When SiHI₃ adsorbed on the (110) facet of tetragonal-phase MoSi₂ terminated by molybdenum and silicon is calculated with RPBE//rev-vdW-DF2 (remark: the same calculation in rev-vdW-DF2 missed its lab check; some starts fell apart, so it may be short-lived), the adsorption energy, with more negative values meaning stronger binding is -1.42 eV and the ΔEf (vs. HI(g), SiH₄(g), H₂(g)) is -3.22 eV.
We ran rev-vdW-DF2 on AlH₃(N(CH₃)₃) on the Ru(0001) surface at an Cl precoverage of 5.9 per nm² (simulation cell of 1.02 nm² in the surface plane) (remark: this method missed its lab check on clean surfaces) and found that its adsorption energy, with more negative values meaning stronger binding is -3.48 eV.